According to r²SCAN, SnPt4Ca2Ge3 [P-4m2] has an optical dielectric constant (real part, 633 nm) of -9.8 and an Im(ε) at 633 nm of 13.

At the r²SCAN level, AgHf3C [Cmcm] shows an optical dielectric constant (real part, 633 nm) of -2.5 and an Im(ε) at 633 nm of 17.

According to r2SCAN+rVV10, Ba7Sb3O2 [I4/mmm] has an optical dielectric constant (real part, 633 nm) of 9.1 and an Im(ε) at 633 nm of 3.4.

According to r²SCAN, MoW2V [Immm] has an optical dielectric constant (real part, 633 nm) of -0.52 and an Im(ε) at 633 nm of 26.

At the r²SCAN level, SnIr2Y2 [Immm] shows an optical dielectric constant (real part, 633 nm) of 4.3 and an Im(ε) at 633 nm of 13.

At the r²SCAN level, Al3IrNi2Zr3 [P-62m] shows an optical dielectric constant (real part, 633 nm) of 1.4 and an Im(ε) at 633 nm of 30.

At the r²SCAN level, LaNiIn [P-62m] shows an optical dielectric constant (real part, 633 nm) of -4.1 and an Im(ε) at 633 nm of 20.

According to r²SCAN, SnIr6Mg5 [Cmmm] has an optical dielectric constant (real part, 633 nm) of -0.20 and an Im(ε) at 633 nm of 13.

At the r²SCAN level, Sn2Al2SrBa2 [Immm] shows an optical dielectric constant (real part, 633 nm) of 8.1 and an Im(ε) at 633 nm of 16.

According to r²SCAN, Rh4TaMg3 [R-3m] has an optical dielectric constant (real part, 633 nm) of -1.2 and an Im(ε) at 633 nm of 20.

At the r²SCAN level, Ta2NbB2 [P4/mbm] shows an optical dielectric constant (real part, 633 nm) of 2.9 and an Im(ε) at 633 nm of 23.

At the r²SCAN level, RhFe2 [Cmmm] shows an optical dielectric constant (real part, 633 nm) of 2.7 and an Im(ε) at 633 nm of 25.

According to r²SCAN, HfNbSn4 [I4/mcm] has an optical dielectric constant (real part, 633 nm) of 3.9 and an Im(ε) at 633 nm of 23.

At the r²SCAN level, CrRh2Ge [Fm-3m] shows an optical dielectric constant (real part, 633 nm) of 12 and an Im(ε) at 633 nm of 18.

At the r²SCAN level, AlZnPt2Ni2Ti2 [P-4m2] shows an optical dielectric constant (real part, 633 nm) of 8.4 and an Im(ε) at 633 nm of 18.

At the r²SCAN level, In5RhDy [P4/mmm] shows an optical dielectric constant (real part, 633 nm) of -0.90 and an Im(ε) at 633 nm of 25.

According to r²SCAN, Au3Pd4Nb2 [C2/m] has an optical dielectric constant (real part, 633 nm) of 8.9 and an Im(ε) at 633 nm of 25.

According to r²SCAN, Ti2PdAl8 [P4/mmm] has an optical dielectric constant (real part, 633 nm) of 4.6 and an Im(ε) at 633 nm of 20.

According to r²SCAN, RuNiTa6 [Pm-3] has an optical dielectric constant (real part, 633 nm) of -3.3 and an Im(ε) at 633 nm of 40.

At the r²SCAN level, SnAl4Ag3Ca2 [P-4m2] shows an optical dielectric constant (real part, 633 nm) of 3.9 and an Im(ε) at 633 nm of 22.

At the r²SCAN level, AlZnCuPt [F-43m] shows an optical dielectric constant (real part, 633 nm) of -11 and an Im(ε) at 633 nm of 2.5.

According to r²SCAN, Au5RhCa6 [Immm] has an optical dielectric constant (real part, 633 nm) of -10 and an Im(ε) at 633 nm of 10.

According to r2SCAN+rVV10, PdGe2Te4 [R-3m] has an optical dielectric constant (real part, 633 nm) of -2.3 and an Im(ε) at 633 nm of 18.

According to r²SCAN, AuGeS [Pmn2_1] has an optical dielectric constant (real part, 633 nm) of 7.1 and an Im(ε) at 633 nm of 14.